Computed values

gaseous SbH(tBu)2, name: bis(tert-butyl)hydridoantimony | G0W0@ωB97X-D3(BJ)//ωB97X-D3(BJ) (remark: not checked against measurements) | binding energy of occupied level 14, counted from the highest, with levels of like energy grouped 18.0 eV | binding energy of occupied level 15, counted from the highest, with levels of like energy grouped 18.8 eV | binding energy of occupied level 16, counted from the highest, with levels of like energy grouped 22.3 eV | binding energy of occupied level 17, counted from the highest, with levels of like energy grouped 25.2 eV
gaseous ZnH(NiPr2), name: (diisopropylamido)hydridozinc | G0W0@ωB97X-D3(BJ)//ωB97X-D3(BJ) (remark: not checked against measurements) | binding energy of occupied level 14, counted from the highest, with levels of like energy grouped 15.1 eV | binding energy of occupied level 15, counted from the highest, with levels of like energy grouped 15.6 eV | binding energy of occupied level 16, counted from the highest, with levels of like energy grouped 16.0 eV | binding energy of occupied level 17, counted from the highest, with levels of like energy grouped 16.7 eV | binding energy of occupied level 18, counted from the highest, with levels of like energy grouped 16.8 eV | binding energy of occupied level 19, counted from the highest, with levels of like energy grouped 16.9 eV
gaseous SnCl3(dmae), name: trichloro(2-dimethylaminoethoxo)tin | G0W0@ωB97X-D3(BJ)//ωB97X-D3(BJ) (remark: not checked against measurements) | binding energy of occupied level 14, counted from the highest, with levels of like energy grouped 15.2 eV | binding energy of occupied level 15, counted from the highest, with levels of like energy grouped 15.4 eV | binding energy of occupied level 16, counted from the highest, with levels of like energy grouped 16.0 eV | binding energy of occupied level 17, counted from the highest, with levels of like energy grouped 16.4 eV | binding energy of occupied level 18, counted from the highest, with levels of like energy grouped 17.2 eV | binding energy of occupied level 19, counted from the highest, with levels of like energy grouped 17.7 eV
gaseous SnMe3(iPr), name: isopropyltrimethyltin | G0W0@ωB97X-D3(BJ)//ωB97X-D3(BJ) (remark: not checked against measurements) | binding energy of occupied level 14, counted from the highest, with levels of like energy grouped 24.5 eV
gaseous Al(CH2tBu)Cl2, name: dichloro(neopentyl)aluminium | G0W0@ωB97X-D3(BJ)//ωB97X-D3(BJ) (remark: not checked against measurements) | binding energy of occupied level 14, counted from the highest, with levels of like energy grouped 16.0 eV | binding energy of occupied level 15, counted from the highest, with levels of like energy grouped 18.2 eV | binding energy of occupied level 16, counted from the highest, with levels of like energy grouped 22.0 eV | binding energy of occupied level 17, counted from the highest, with levels of like energy grouped 22.7 eV | binding energy of occupied level 18, counted from the highest, with levels of like energy grouped 24.8 eV | binding energy of occupied level 19, counted from the highest, with levels of like energy grouped 26.1 eV
gaseous Zn(CH2Ph)Cl, name: (benzyl)chlorozinc | G0W0@ωB97X-D3(BJ)//ωB97X-D3(BJ) (remark: not checked against measurements) | binding energy of occupied level 14, counted from the highest, with levels of like energy grouped 17.6 eV | binding energy of occupied level 15, counted from the highest, with levels of like energy grouped 17.7 eV | binding energy of occupied level 16, counted from the highest, with levels of like energy grouped 19.1 eV | binding energy of occupied level 17, counted from the highest, with levels of like energy grouped 19.8 eV | binding energy of occupied level 18, counted from the highest, with levels of like energy grouped 21.8 eV | binding energy of occupied level 19, counted from the highest, with levels of like energy grouped 23.6 eV
gaseous GaCl2(NC4H8), name: dichloro(pyrrolidino)gallium | G0W0@ωB97X-D3(BJ)//ωB97X-D3(BJ) (remark: not checked against measurements) | binding energy of occupied level 14, counted from the highest, with levels of like energy grouped 16.6 eV | binding energy of occupied level 15, counted from the highest, with levels of like energy grouped 17.3 eV | binding energy of occupied level 16, counted from the highest, with levels of like energy grouped 19.5 eV | binding energy of occupied level 17, counted from the highest, with levels of like energy grouped 19.6 eV | binding energy of occupied level 18, counted from the highest, with levels of like energy grouped 23.5 eV | binding energy of occupied level 19, counted from the highest, with levels of like energy grouped 24.0 eV
gaseous GeCl2(SMe2), name: dichloro(dimethyl sulfide)germanium | G0W0@ωB97X-D3(BJ)//ωB97X-D3(BJ) (remark: not checked against measurements) | binding energy of occupied level 14, counted from the highest, with levels of like energy grouped 20.8 eV | binding energy of occupied level 15, counted from the highest, with levels of like energy grouped 23.7 eV | binding energy of occupied level 16, counted from the highest, with levels of like energy grouped 23.8 eV | binding energy of occupied level 17, counted from the highest, with levels of like energy grouped 24.3 eV | binding energy of occupied level 18, counted from the highest, with levels of like energy grouped 26.2 eV